Calculated properties

Q: What does vdW-DF-C09 give for ordered Hf₀.₂Zr₀.₈N(001) surface (space group I4/m, tetragonal) (t_film = 6.8 Å) (remark: doubtful)?
A: The DOS near EF (about ±0.2 eV) is 0.288 states/eV per atom.

Task: estimate the HSE06 hybrid DFT result for NaLiNb₂O₆ (space group R3, rhombohedral) (remark: doubtful: it includes the strain energy of another functional's geometry).
Answer: ΔH_mix relative to NaNbO₃ (R3̄) and LiNbO₃ (R3̄) 9.808 meV per atom

Q: What does GGA-PBEsol give for SiGe7 (space group P-43m)?
A: The maximum phonon frequency at Γ (simulation cell) is 379.4 cm-1 and the mixing energy relative to Ge and Si in the Fd3̄m structure is 8.157 meV per atom.

Q: What does GGA-PBE give for GeSiO4 (space group P21)?
A: The cell volume per atom is 16.1 Å^3/atom.

Q: What does SevenNet-l3i5 (machine-learned potential) give for CoIr (space group P4/nmm, tetragonal)?
A: The compression modulus is 212 GPa.

Q: What does GGA-PBEsol give for In3P2Sb (space group P3m1)?
A: The compression modulus is 56 GPa.

Task: estimate the GGA-PBE result for Sc₂AlN₃ (space group Immm, orthorhombic).
Answer: cell volume per atom 10.6 Å^3/atom

Task: estimate the GGA-PBEsol result for a Ta substitutional on vanadium (Ta_V) in Ca₃VCAs₂ (space group P6̄m2, hexagonal) (substituted fraction x = 1/4).
Answer: unit cell dimension a 3.669 angstrom, lattice constant c 13.06 angstrom, average bond length at the dopant site (3 nearest neighbors) 2.134 angstrom and volumetric strain based on volume per atom 0.568 %